Calculated properties

In2BiTe (R-3m), (10-17)-oriented surface by RPBE (remark: relaxed again to a volume 9% larger than its try's) => CO adsorption energy (RPBE) -0.02 eV, COOH adsorption energy (RPBE) -0.01 eV, E_ads(CO) − E_ads(COOH) (RPBE) -0.01 eV
ZrCu6Si2 (P4/mmm), (112)-oriented surface by RPBE => CO adsorption energy (RPBE) -0.86 eV, COOH adsorption energy (RPBE) -0.81 eV, E_ads(CO) − E_ads(COOH) (RPBE) -0.06 eV
MgNi2Si2 (I4/mmm), (103)-oriented surface by RPBE => CO adsorption energy (RPBE) -1.00 eV
Sr2GaSi (Amm2), (100) surface by RPBE => CO adsorption energy (RPBE) -1.32 eV